Calculated properties

r2SCAN+rVV10 predicts that the reaction Ru* + 3 Hacac(g) → Ru(acac)3(g) + 1.5 H2(g) at the added Ru atom (originally bonded to 3 Ru) on Ru(0001) + adatom (1.57 nm² supercell) (remark: not checked against measurements) has an overall energy of reaction per atom etched of -0.87 eV.

r2SCAN + SOC + Boltzmann transport with a constant relaxation time gives 2H-CaGe$_{2}$ (structure optimized with r2SCAN) (remark: the same calculation in r2SCAN missed its lab check on Hall coefficients for a constant mean free path; the mean Hall coefficient's sign depends on the scattering that is assumed) an ordinary R$_{H}$ (B ∥ a, B → 0, 295 K) of 50.7 ×10⁻¹⁰ m³/C, a 295 K low-field ordinary Hall coefficient (B along c, electrons negative, holes positive) of 5.82 ×10⁻¹⁰ m³/C and a direction-averaged ordinary low-field Hall coefficient R$_{H}$ at 295 K (negative for electrons) of 35.7 ×10⁻¹⁰ m³/C.

PW6B95-D3(BJ)//ωB97X-D3(BJ) predicts that the gas-phase ligand exchange CrO2Cl2 + AlH3 → CrH(O)2Cl + AlH2Cl (remark: not checked against measurements; a species has a lower, rearranged form) has an enthalpy change from reactants to products at 298 K of -74.0 kJ/mol.

r2SCAN+rVV10 predicts that tetragonal (P4mm) BaTiO$_{3}$(001) sandwiched between short-circuited Pt(001) electrodes (13 cation planes thick, ending in TiO2, fcc Pt strained to fit the film, abrupt single-domain model, planes counted from the interface that the polarization points away from) (remark: not checked against measurements) has a layer-averaged cation Bader charge (cation layer 7) of 2.30 e, a layer-averaged cation Bader charge (cation layer 8) of 1.56 e, a layer-averaged cation Bader charge (cation layer 9) of 2.30 e, a layer-averaged cation Bader charge (cation layer 10) of 1.56 e, a layer-averaged cation Bader charge (cation layer 11) of 2.29 e and a layer-averaged cation Bader charge (cation layer 12) of 1.56 e.

transition-state theory on optB88-vdW//r2SCAN+rVV10 gives the reaction [C5H7O2]* + Mo(NMe2)4 → NMe2* + [C5H7O2]Mo(NMe2)3* (Mo(NMe2)4 = tetrakis(dimethylamido)molybdenum) at a full inhibitor layer of acetylacetone (enol) (bound by Hacac → C5H7O2* + ½ H2; 3.3 per nm²), less one molecule per cell, on clean Mo(110) (supercell area 1.54 nm², p$_{gas}$ = 10 Pa) (remark: not checked against measurements; an unconfirmed saddle; the reference layer relaxed to a lower form; with estimated vibrations) a base-10 logarithm of the unimolecular rate constant from the adsorbed state in s⁻¹ at 250 °C of -24.7.

PBEsol + Landauer transport predicts that the fcc Cu(111) / 1 atomic plane of hcp Ti(0001) / fcc Cu(111) junction (bottom layer first, near-coincidence cell with 4, 3 and 4 surface unit cells, strain no more than 0.4%, twist angles between neighbouring crystals' close-packed directions θ$_{1}$ = 30°, θ$_{2}$ = 30°, leads mutually twinned) (remark: the same calculation in r2SCAN missed its lab check on sharp joins of pure metals; an idealized interface; a layer is distorted or partly rebuilt; its magnetic state is unsure) has a RA of the spin-up channel alone of 2.11 fΩ m² and a specific resistance of the spin-down channel of 1.94 fΩ m².

r2SCAN meta-GGA predicts that a freestanding [110]-oriented nanowire, 0.47 nm in diameter, of NiSi$_{2}$ (nickel silicide) (Fm$\bar{3}$m, no. 225) (5 atoms/cell, cell formula Ni$_{2}$Si$_{3}$) has a N$_{broken}$/N$_{bulk}$ for bonds no longer than 2.8 Å in the ideal cut of 52 % and a ratio of undercoordinated to total atoms N$_{uc}$/N$_{tot}$ for the ideal bulk truncation of 100 %.

r2SCAN meta-GGA predicts that H interstitial at the (112) coherent twin boundary in W (Im$\bar{3}$m, no. 229) (remark: not checked against measurements) has an E$_{seg}$ at the most favorable fault site, negative for attraction to the fault of -0.605 eV.

DFT (PBEsol) predicts that La-doped polar orthorhombic Hf$_{0.75}$Zr$_{0.25}$O$_{2}$ (Pca2₁) with La on 12.5% of cation sites and charge-compensating vacancies on 3.12% of O sites (0 GPa, Hf$_{21}$Zr$_{7}$La$_{4}$O$_{62}$ quasirandom supercell, single configuration, single domain, 1-axis on the long axis, 3-axis on the polarization vector as defined from cubic fluorite) (remark: not checked against measurements) has a piezoelectric stress coefficient e$_{31}$ of -1.17 C/m2, a piezoelectric stress coefficient e$_{32}$ of -1.51 C/m2, a piezoelectric stress coefficient e$_{15}$ of 0.10 C/m2 and a piezoelectric stress coefficient e$_{24}$ of 0.53 C/m2.

binary-encounter-Bethe (BEB) theory on Hartree-Fock orbitals with an ωB97M-V threshold gives gaseous AlMe2(NHMe) (name: dimethyl(methylamido)aluminium) (remark: not checked against measurements) a Maxwell-averaged electron ionisation rate coefficient ⟨σv⟩ at T$_{e}$ = 2 eV of 4e-16 m³/s, a Maxwell-averaged electron ionisation rate coefficient ⟨σv⟩ at T$_{e}$ = 3 eV of 3.1e-15 m³/s, a Maxwell-averaged electron ionisation rate coefficient ⟨σv⟩ at T$_{e}$ = 5 eV of 1.9e-14 m³/s and a Maxwell-averaged electron ionisation rate coefficient ⟨σv⟩ at T$_{e}$ = 10 eV of 1e-13 m³/s.

transition-state theory on r2SCAN+rVV10 predicts that the etch step (*N)3SiF + HF(g) + NH3(g) → (*N)2SiF2 + *NH + NH3(g) (HF breaking the Si-N back bond, with NH3 as the proton's relay) on a-Si$_{3}$N$_{4}$ surface at coverages of 4.3 nm⁻² for NH$_{2}$ and 4.3 nm⁻² for NH (attack on the 1.73 Å bond of the Si with pre-reaction bonds to F (1.60 Å) and N (1.73, 1.76, 1.78 Å), in a cell of 1.16 nm²) (remark: this method missed its lab check on barriers; a higher saddle may lie on the way; its edge-sharing tetrahedra may be unusually reactive; one patch of a glass that a learned potential made; one site of one small amorphous model; other bonds change too; the surface is metastable, as it has a lower form) has a decadic logarithm of the barrier-crossing rate constant in s⁻¹ from the adsorbed state at 25 °C of -9.9, a decadic logarithm of the barrier-crossing rate constant in s⁻¹ from the adsorbed state at 250 °C of -0.4 and a decadic logarithm of the barrier-crossing rate constant in s⁻¹ from the adsorbed state at 600 °C of 4.6.

r2SCAN+rVV10 on rescaled r2SCAN geometries predicts that diffusion of interstitial O in Ti$_{5}$Si$_{3}$ (titanium silicide) (P6$_{3}$/mcm, no. 193) (remark: not checked against measurements) has a migration energy E$_{m}$ along [001] excluding zero-point energy of 2.66 eV and an activation energy for migration parallel to [001] including r2SCAN zero-point energy of 2.66 eV.